Compound  System  Method  Remark  log₁₀ of the forward rate constant k_f (s⁻¹) at 200 °C  log₁₀ of the forward rate constant k_f (s⁻¹) at 300 °C  log₁₀ of the forward rate constant k_f (s⁻¹) at 400 °C  log10 of the reverse rate coefficient in s⁻¹ per surface site at 300 °C, for unit coverages of the reacting species
reaction Ir(CH3C(O)CHC(CH2)O)(acac)* → Ir(acac)* + CH3C(O)CHC(CH2)O* on Al/Ir-terminated IrAl(110)  acac: acetylacetonate  harmonic transition-state theory on optB88-vdW//rev-vdW-DF2  the same calculation in rev-vdW-DF2 missed its lab check on barriers  7.2  8.4  9.2  7.2